Calculated properties

bare rutile TiO2(110), ordered monolayer of the alcohol C12H26O (R-OH → RO* + H*, R = dodecyl, H* on a surface anion)
functional: BEEF-vdW on rev-vdW-DF2 geometries
remark: not checked against measurements; sensitive to the slab's thickness; a small difference, which magnifies errors; at one density or more, protons moved, so the layer isn't quite the equation's product
energy change per molecule added on taking the packing density from 2.61 to 3.49 per nm² (negative if energy is released): -1.6 eV

transition state 3 in the aqueous-phase Ga–As scission of the GaAs model cluster Ga(OH)2(H2O)-AsH2 by HCl, 3 further explicit waters, etchant at 1 mol/L, its parts already together, a path on which the metal first binds the new group; at this point: Ga-As breaks
functional: ωB97M-V/SMD//B3LYP-D4
Ga-As Wiberg bond order (bond to the leaving group): 0.27
IAO partial charge of the central Ga: 1.12 e
IAO charge on the leaving As: 0.22 e

sinoite (disilicon dinitride oxide), Sc atom occupying a Si lattice site (Sc(Si)), charge 0, spin 1/2, about C1 symmetry, nucleus: Sc with 1 O at 1.87 Å and 4 N at 1.98 to 2.86 Å, part of the defect, 2.19 Å from the atom with the most spin
functional: PBEsol on HSE06 geometries
remark: transition-metal guests' couplings missed their lab check
isotropic ⁴⁵Sc hyperfine coupling constant A_iso: -14.6 MHz
(A_∥ − a_iso)/2 for the ⁴⁵Sc nucleus: -0.58 MHz

H2 adsorbate on Ni2Al3(10-11), Al-terminated
functional: optB88-vdW//rev-vdW-DF2
remark: the same calculation in rev-vdW-DF2 missed its lab check on binding energies
Gibbs free energy change on adsorption (harmonic) at 200 °C and 10 Pa: 0.62 eV
Gibbs free energy change on adsorption (harmonic) at 300 °C and 10 Pa: 0.75 eV
Gibbs free energy change on adsorption (harmonic) at 400 °C and 10 Pa: 0.88 eV